Calculated properties

3C-SiC in F-43m, Zn on Si's site, net spin 3 μB at charge +1 and 2 μB at charge 0 by r2SCAN + one-dimensional multiphonon theory with HSE06 coupling (remark: the carrier changes its orbital on the way; such values missed their lab check badly, and real capture can be far faster) -> direct multiphonon capture cross-section at 300 K (hole capture at charge 0) 7.3e-15 cm²